Calculated properties

MnO6SbSr2 in I4/m; r2SCAN+U; compression modulus: 150 GPa
GdV2O4 in Fddd; r2SCAN+U; compression modulus: 174 GPa